Simulation summary

| crystal | symmetry | system | method | remark | result | measured |
|---|---|---|---|---|---|---|
| monoclinic WSnCoO6 | P2, no. 3 | - | r2SCAN+U+rVV10 | - | D_calc 7.53 g/cm^3; E_hull (compound itself excluded from the hull) 18 meV atom⁻¹ | - |
| cubic TcMg6O8 | Fm-3m, no. 225 | - | DFT-r2SCAN | - | magnetic moment 0.0 Bohr magnetons per atom | - |
| triclinic Hg3CaAs6O18Br2 (001) surface | P1, no. 1 | - | r2SCAN+rVV10 | - | specific surface energy 0.1 J/m2 | - |
| cubic W2PoO8 | Fd-3m, no. 227 | - | DFT-r2SCAN | - | mean atomic volume 29 Å³ per atom | - |
| orthorhombic CuF2 | Pbca, no. 61 | - | DFT-r2SCAN | - | magnetic moment 0.0 Bohr magnetons per atom | - |
| tetragonal Y2Sr2CP2 | P4/mmm, no. 123 | - | DFT-r2SCAN | - | mean atomic volume 29 Å³ per atom | - |
| La2CoN2 | I4/mmm | - | r2SCAN+rVV10 | - | D_calc 7.11 g/cm^3; E_hull (compound itself excluded from the hull) 57 meV atom⁻¹; E_coh per atom 5.83 eV atom⁻¹; total density of states (TDOS) at E_F 0.33 per eV per atom | - |
| Mg3VO4 | P2/m | - | DFT-HSE06 | - | mean atomic volume 9 Å³ per atom | - |
| orthorhombic Fe2MnB4 | Immm, no. 71 | - | DFT-r2SCAN | - | shear modulus 170 GPa; E-modulus 411 GPa | - |
| zircon (ZrSiO4) | - | - | DFT-r2SCAN | - | D_calc 4.63 g/cm^3; E_hull (compound itself excluded from the hull) -40 meV atom⁻¹; E_coh per atom 7.04 eV atom⁻¹ | density = 4.7 g/cm³ (zircon, mineral) |
| La4NiTi2N7 | P42/mmc | - | DFT-PBEsol | - | mean atomic volume 15 Å³ per atom | - |
| orthorhombic Ga2MnCu3Se6 | Fdd2, no. 43 | - | DFT-r2SCAN | - | magnetic moment 0.3 Bohr magnetons per atom | - |
| triclinic Ni2WV | P-1, no. 2 | - | DFT-r2SCAN | the magnetic order is undecided | highest magnetic moment on any atom 0.31 μB; spontaneous magnetization 0.01 T | - |
| orthorhombic MgBa3O4 | Pmc2_1, no. 26 | - | DFT-r2SCAN | - | magnetic moment 0.0 Bohr magnetons per atom | - |
| orthorhombic Nb7Ge3 | Pnma, no. 62 | - | DFT-r2SCAN | - | D_calc 8.30 g/cm^3; E_hull (compound itself excluded from the hull) 34 meV atom⁻¹; E_coh per atom 6.09 eV atom⁻¹; total density of states (TDOS) at E_F 0.37 per eV per atom | - |
| monoclinic YBa3N3 | P2_1/c, no. 14 | - | DFT-r2SCAN | - | formation enthalpy -0.9 eV atom⁻¹ | - |
| monoclinic WSr2O5 | P2_1/c, no. 14 | - | DFT-r2SCAN | - | magnetic moment 0.0 Bohr magnetons per atom | - |
| Ta9Ir2Cu | P-3c1 | (01-11) surface | DFT-r2SCAN | - | specific surface energy 3.0 J/m2 | - |
| hexagonal Mn3TiHfSiH3 | P6_3mc, no. 186 | - | DFT-PBEsol | - | highest magnetic moment on any atom 1.19 μB; spontaneous magnetization 0.00 T; absolute spin polarisation at the Fermi level 0.00 %; energy of the lowest non-ferromagnetic order relative to the ferromagnetic state -5 meV per magnetic atom | - |
| Bi2SnO6 | Pna21 | - | DFT-r2SCAN | - | magnetic moment 0.0 Bohr magnetons per atom | - |
| BiTiO3 | Cc | - | r2SCAN+U+rVV10 | - | formation enthalpy -2.4 eV atom⁻¹ | - |
| ZnHf2O5 | Pca21 | - | DFT-r2SCAN | - | D_calc 9.25 g/cm^3; E_hull (compound itself excluded from the hull) 32 meV atom⁻¹; E_coh per atom 6.78 eV atom⁻¹ | - |
| trigonal RuNiCl6 | P-31c, no. 163 | - | r2SCAN+U+rVV10 | - | mean atomic volume 22 Å³ per atom | - |
| triclinic NiZnY2Se5 | P1, no. 1 | - | r2SCAN+rVV10 | - | magnetic moment 0.0 Bohr magnetons per atom | - |
| Bi2CoSnO6 | P21/c | - | HSE06+D3 | - | calculated direct band gap 3.57 eV; D_calc 8.89 g/cm^3 | - |
| hexagonal SnGaSb (11-22) surface | P6_3mc, no. 186 | - | r2SCAN+rVV10 | - | specific surface energy 0.7 J/m2 | - |
| Hf2Ga3 | Fdd2 | - | DFT-r2SCAN | - | formation enthalpy -0.6 eV atom⁻¹ | - |
| tetragonal In3Ir12TaB2 | P-4m2, no. 115 | - | DFT-HSE06 | - | calculated band gap 0.0 eV | - |
| Ca4ScO4N | I4/mmm | - | r2SCANh | - | mean atomic volume 13 Å³ per atom | - |
| Sn2Ge2Sb5 | P3m1 | - | r2SCAN+rVV10 | - | D_calc 6.15 g/cm^3; E_hull (compound itself excluded from the hull) 22 meV atom⁻¹; E_coh per atom 3.21 eV atom⁻¹; total density of states (TDOS) at E_F 0.04 per eV per atom | - |
| monoclinic Ga3Cd2P3Se2 | P2_1, no. 4 | - | r2SCAN+rVV10 | - | calculated band gap 0.6 eV | - |
| orthorhombic Fe3K2O4 | Ibam, no. 72 | start: HSE06 | spin-polarised G₀W₀@HSE06 | - | energy of the lowest unoccupied d state relative to the CBM (G0W0 on HSE06) 0.76 eV | - |